Computed values

- a free-standing (101) film of 6 cation layers cut from tetragonal (P42/nmc) ZrO2, indexed on a 3.6 × 3.6 × 5.2 Å cell, bare, doped with 2 Y for Zr and 1 O vacancy per 45 Å² cell, dopants in the middle layers: r2SCAN+rVV10 (remark: not checked against measurements; the doped film is only metastable) mean effective coordination number of Y 7.6, mean bond length of Y 2.327 Å, mean Bader charge of Y 2.26 e, shortest distance from Y to Y 3.58 Å, shortest distance from Y to O vacancy 4.04 Å, mean change in the bond vectors far from the dopants 0.12 Å
- substrate-free Hf<sub>0.5</sub>Zr<sub>0.5</sub>O<sub>2</sub> film 6 cation layers thick, cut parallel to the (101) plane of the tetragonal P42/nmc crystal, indexed on a 3.6 × 3.6 × 5.2 Å cell, Hf and Zr in alternate planes, bare, doped with 2 Y for Hf and 1 O vacancy per 45 Å² cell, dopants in the middle layers: r2SCAN+rVV10 (remark: not checked against measurements; the doped film is only metastable) mean effective coordination number of Y 7.3, mean bond length of Y 2.314 Å, mean Bader charge of Y 2.25 e, shortest distance from Y to Y 3.54 Å, shortest distance from Y to O vacancy 4.09 Å, mean change in the bond vectors far from the dopants 0.13 Å
- a free-standing (10-10) film of 8 cation layers cut from α (corundum, R-3c) Al2O3, indexed on a 4.8 × 4.8 × 13.0 Å cell, 2×1 cell, bare, doped with 1 Y for Al per 123 Å² cell, dopants in the second cation layer: r2SCAN+rVV10 (remark: not checked against measurements) mean effective coordination number of Y 6.8, mean bond length of Y 2.360 Å, mean Bader charge of Y 2.28 e, mean change in the bond vectors far from the dopants 0.03 Å